aqueous cleavage of the Sn-O bond of Sn(OH)3-OSi(OH)3 (a cluster model of a silicate of Sn) by acid hydrolysis with H3O⁺, 3 further explicit waters, etchant at 1 mol/L, hydrolysis by LC-ωPBE-D3(BJ)/SMD//B3LYP-D4 (remark: this method missed its lab check; includes the metal's uptake of water; the metal may hold too few waters; forms with a further bridge, which can be much lower, were left out) → Gibbs energy of the reactant complex relative to the separated reactants (25 °C) -36.5 kJ/mol, Gibbs energy of the transition state relative to the separated reactants (Sn-O breaks, 25 °C) 8.2 kJ/mol, Gibbs energy of the product complex relative to the separated reactants (25 °C) -6.4 kJ/mol